rev-vdW-DF2 gives ordered AlSe0.5S0.5 [R3m, #160] a heat of formation of -0.86 eV per atom.
HSE06 predicts that Ti6CoPd [I4/mmm] has a heat of formation of -0.15 eV per atom.
SevenNet-l3i5 (machine-learned potential) gives MoPt7 [P-6m2, #187] a heat of formation of -0.11 eV per atom.
optB88-vdW predicts that FeHf2Ga2 [P4/mbm] (remark: doubtful: it includes the strain energy of another functional's geometry) has a heat of formation of -0.36 eV per atom.
optB88-vdW predicts that WMo2Ni [R-3m, #166] (remark: doubtful: it includes the strain energy of another functional's geometry) has a heat of formation of 0.31 eV per atom.
HSE06 gives HgInAsSe [R3m] (remark: doubtful: it includes the strain energy of another functional's geometry) a heat of formation of -0.36 eV per atom.
mBEEF predicts that CsCl-type VRu (initial structure: CsCl type) has a heat of formation of -0.31 eV per atom.
SCAN predicts that MoS2 [C2/m] (remark: doubtful: it includes the strain energy of another functional's geometry) has a heat of formation of -0.78 eV per atom. In experiments on MoS2 (P63/mmc), the formation enthalpy is -65.8 kcal/mol (298 K, crystalline, fluorine bomb calorimetry).
r²SCAN gives Fe6Si [R-3m, #166] (FM) a heat of formation of -0.14 eV per atom.
MACE-MPA-0 (machine-learned potential) predicts that Hf2ZnAl [Amm2, #38] has a heat of formation of -0.30 eV per atom.
PBEsol predicts that ScNb2O6 [P2_1, #4] has a heat of formation of -2.99 eV per atom.
r²SCAN predicts that Sc3Rh2Ag3 [P-62m, #189] has a heat of formation of -0.57 eV per atom.
HSE06 gives YTiAu6 [P1, #1] (P1-ordered, unlike-pair fraction 67%) (remark: doubtful: it includes the strain energy of another functional's geometry) a heat of formation of -0.50 eV per atom.
PBEsol gives Hf2Nb3N4 [P-3m1, #164] a heat of formation of -1.43 eV per atom.
r2SCAN+rVV10 predicts that Co2Pt2PdMn2Ni [C2/m, #12] has a heat of formation of -0.30 eV per atom.
HSE06 gives Mo3Re5 [P4/mmm, #123] (remark: doubtful: it includes the strain energy of another functional's geometry) a heat of formation of 0.11 eV per atom.
HSE06 predicts that SrNbAsO2 [P4/mmm, #123] (remark: doubtful: it includes the strain energy of another functional's geometry) has a heat of formation of -1.92 eV per atom.
LDA gives In2AgSb [Amm2, #38] (remark: doubtful: it includes the strain energy of another functional's geometry) a heat of formation of 0.11 eV per atom.
r²SCAN predicts that LaPd4Zn [Cmmm, #65] has a heat of formation of -0.76 eV per atom.
PET-OMAD-S (machine-learned potential) predicts that NaLiGaSbS4 [P2/m, #10] has a heat of formation of -0.78 eV per atom.
r2SCAN+D4 predicts that LiLa2AgO2S2 [P-4m2, #115] (remark: doubtful: it includes the strain energy of another functional's geometry) has a heat of formation of -2.56 eV per atom.
HSE06 predicts that Co2Mn [I4/mcm] (remark: doubtful: it includes the strain energy of another functional's geometry) has a heat of formation of 1.05 eV per atom.
TM gives PbZnOTe [P6_3mc, #186] (remark: doubtful: the cell isn't fully relaxed) a heat of formation of -0.76 eV per atom.
SevenNet-0 (machine-learned potential) gives SrBaHf2O6 [P4/mmm, #123] a heat of formation of -3.41 eV per atom.
HSE06 gives Li3N [Cmcm, #63] a heat of formation of -0.40 eV per atom. Measurements on Li3N (P6/mmm) find a formation enthalpy of -164.6 kJ/mol (298 K).
vdW-DF3-opt1 gives CuScTe2 [I-42d, #122] a heat of formation of -0.57 eV per atom.
PBEsol gives RhNiAgAl3 [Amm2] a heat of formation of -0.57 eV per atom.
HSE06 predicts that α-CdIn2Se4 has a heat of formation of -0.70 eV per atom.
MS-PBEl gives Ba2Pt3HgSn4 [P-4m2] a heat of formation of -0.75 eV per atom.
PET-MAD-S 1.6+D3(BJ) (machine-learned potential) gives MgHg5S2Te4 [P3m1, #156] a heat of formation of -0.33 eV per atom.
r2SCAN-L gives Mo2Ru3Ni3 [P-6m2] (remark: doubtful: it includes the strain energy of another functional's geometry) a heat of formation of -0.03 eV per atom.
PBEsol gives Pt8Sn [I4/mmm, #139] a heat of formation of -0.17 eV per atom.